DFT results

crystal & case & functional & remark & result \\
\hline
HI* + O* → OH* + I* on the aluminum-terminated (110) surface of Al3Ta & - & r2SCAN+rVV10//rev-vdW-DF2 & not checked against measurements & reaction energy for separately adsorbed reactants and products -1.46 eV \\
bare W(110) & reaction C2H5O* + H2 → EtOH + H* at a full inhibitor layer of ethanol (bound by EtOH → C2H5O* + ½ H2; 6.7 per nm²), 1.48 nm² cell & optB88-vdW//r2SCAN+rVV10 & r2SCAN+rVV10 missed its lab check on layers' densities and losses & ΔE_rxn (separated reactants → adsorbed products) 0.25 eV; reaction energy from the separated reactants to the separated products 0.67 eV; reaction energy from the separated reactants to the separated products, with the surface annealed 0.55 eV; ΔE_des (gaseous product) 0.43 eV \\
reaction Ru(tmm)(CO)3* → Ru(CO)3* + tmm* on Al-terminated RuAl(100) & tmm: trimethylenemethane & rev-vdW-DF2 & this method puts whole depositions too far uphill & reaction energy for separately adsorbed reactants and products -2.79 eV \\
reaction SiHCl(a) → SiCl(a) + H(a) on δ-Ni2Si(100), Ni termination, b < a < c axis convention & - & r2SCAN+rVV10//rev-vdW-DF2 & not checked against measurements & reaction energy for separately adsorbed reactants and products 0.31 eV \\
clean Si(100)-p(2×2) with buckled dimers & reaction Ge2H6 → GeH3* + GeH3*, cell footprint 1.18 nm² & rev-vdW-DF2//r2SCAN+rVV10 & not checked against measurements; other bonds change too & reaction energy from the separated reactants to the adsorbed products, with the surface annealed -2.36 eV \\
surface step RhCl(PF3)2* + H* → Rh(PF3)2* + HCl* on the (111) face of rhodium & - & RPBE//rev-vdW-DF2 & this method puts whole depositions too far uphill & reaction energy for separately adsorbed reactants and products 1.02 eV \\
H-terminated Si(110) (except at the reaction site) & reaction Si2H5* + H* → SiH2* + SiH4(g) (elimination from an adsorbed fragment; the group's SiH3 leaves with the other site's H, and its Si atom bonds to that site) at two bonded surface atoms (Ge-Si2H5 and Ge-H), calculated in a cell of 1.25 square nanometers & RPBE//r2SCAN+rVV10 & not checked against measurements & energy of reaction including desorption of the gaseous product 1.17 eV; reaction energy (to the adsorbed products, before desorption) 1.27 eV; energy of desorption of the volatile reaction product -0.10 eV \\
SiClOH_ads → SiOH_ads + Cl_ads on silicon-terminated Mo5Si3(110) & - & rev-vdW-DF2 & not checked against measurements & reaction energy for separately adsorbed reactants and products -0.33 eV \\
clean TiN(100) surface & reaction MoF6 → MoF6* (between the inhibitors) at a full inhibitor layer of butanal (bound by butanal → C4H7O* + ½ H2; 5.6 per nm²), less one molecule per cell,, cell footprint 1.78 nm² & rev-vdW-DF2//r2SCAN+rVV10 & not checked against measurements & ΔE_rxn (separated reactants → adsorbed products) -2.63 eV \\
reaction NH* → H* + N* on N-terminated ε-TaN(10-11) & - & r2SCAN+rVV10//rev-vdW-DF2 & not checked against measurements & reaction energy for separately adsorbed reactants and products -0.03 eV \\
surface reaction Al(CH3)2Cl* + TiF4* → Al(CH3)2ClF* + TiF3* on the Al-terminated γ-TiAl(110) surface & - & RPBE//rev-vdW-DF2 & this method puts whole depositions too far uphill; may include the slab's own magnetism & reaction energy for separately adsorbed reactants and products 0.15 eV \\
pristine Ir(111) surface & reaction Cu(acac)2 → Cu(acac)* + acac* (dissociative adsorption), cell cross-section 1.02 nm² parallel to the surface & r2SCAN+rVV10 & not checked against measurements & product energy referenced to the separated reactants -2.79 eV \\
amorphous CaMgSi2O6 & reaction Mg-O + H2O → Mg-OH + H-O of one molecule with one Mg-O bond, lowest found in a search over such bonds & rev-vdW-DF2 on r2SCAN+rVV10 geometries & the same calculation in r2SCAN+rVV10 missed its lab check on reaction energies; a learned potential made the glass; the search is unsure in glasses with a metal; the attacked bond doesn't fully break; includes a lasting rearrangement of the glass & reaction energy ΔE referenced to the isolated molecule and the bare glass, negative if favorable -1.13 eV \\
the reaction CH2CH* + O* → CH2C* + OH* on Mo(321) & - & rev-vdW-DF2 & not checked against measurements & reaction energy for separately adsorbed reactants and products 0.26 eV \\
NO* dissociation into N* and O* on the Si-terminated (10-11) surface of hexagonal MoSi2 & - & RPBE//rev-vdW-DF2 & not checked against measurements & reaction energy for separately adsorbed reactants and products -2.51 eV \\
a-HfO2 (6.7 OH/nm²) & reaction [C2H5S]* + Hf(NMe2)4 → NMe2* + [C2H5S]Hf(NMe2)3 (Hf(NMe2)4 = tetrakis(dimethylamido)hafnium) at a full inhibitor layer of ethanethiol (bound by EtSH + OH* → C2H5S* + H2O; 3.3 per nm²), less one molecule per cell,, cell footprint 1.19 nm² & ωB97M-V//r2SCAN+rVV10 & not checked against measurements; one patch of a glass that a learned potential made; the separated products may be too high & reaction energy from the separated reactants to the separated products 0.30 eV \\
β-Si3N4(0001) with 6.0 NH2 and 6.0 NH per nm² & reaction N-H* + SiH2Cl2 → N-SiHCl2* + H2 (first ligand exchange), 1.50 nm² cell & rev-vdW-DF2//r2SCAN+rVV10 & not checked against measurements; other bonds change too & reaction energy from separated reactants to separated products -1.00 eV; reaction energy from isolated reactants to adsorbed products (before desorption) -1.07 eV; energy of desorption of the volatile reaction product 0.07 eV \\
the reaction SiH2Cl* → SiHCl* + H* on Si-terminated TiSi(210) (axes b < c < a) & - & r2SCAN+rVV10//rev-vdW-DF2 & not checked against measurements & reaction energy for separately adsorbed reactants and products 0.10 eV \\
MeC(NMe)2* + NH3* → MeC(NMe)(NHMe)* + NH2* on Ru(10-11) & HMe-amd: N,N'-dimethylacetamidine, Me-amd: N,N'-dimethylacetamidinate & RPBE//rev-vdW-DF2 & not checked against measurements & reaction energy for separately adsorbed reactants and products 0.09 eV \\
Pt(111) with 3.7 O/nm² on the terrace & etch step *PtO + *O → PtO2(g) (the Pt is an adatom, and takes O from the terrace), simulation cell with a 1.07 nm² cross-section parallel to the surface & r2SCAN+rVV10 & not checked against measurements; a structure isn't fully relaxed & reaction energy to the adsorbed product in its most stable configuration found -0.66 eV \\
OH-covered bixbyite In2O3(111), bridging OH site density 3.4 per nm² & reaction OH* + CF3COOH → O2CCF3* + H2O (surface group's replacement), cell cross-section 1.78 nm² parallel to the surface & ωB97M-V//r2SCAN+rVV10 & not checked against measurements & best-site reaction energy including product desorption, from separated reactants to separated products (best of the sites found) -1.22 eV \\
elementary step cyclo[C(CH3)(SiI)CHCHCHCH]* → cyclo[C(CH3)(Si)CHCHCHCH]* + I* over Si-terminated PtSi(011) (lattice parameters b < a < c) & - & RPBE//rev-vdW-DF2 & not checked against measurements & reaction energy for separately adsorbed reactants and products -0.65 eV \\
clean germanium-terminated silicon (001) surface, 2×1 & reaction In (adatom) + Ge (top layer) → In (top layer) + Ge (adatom) (an adatom's exchange into the top layer), cell cross-section 2.36 nm² parallel to the surface & RPBE//r2SCAN+rVV10 & not checked against measurements & energy of the products relative to the reactants 1.03 eV; reaction energy for forming the product at the most favourable site found 0.76 eV \\
the reaction Ni(tmeda)* → Ni* + tmeda* on Al/Ni-terminated NiAl(110) & tmeda: tetramethylethylenediamine & rev-vdW-DF2 & this method puts whole depositions too far uphill & reaction energy for separately adsorbed reactants and products 0.54 eV \\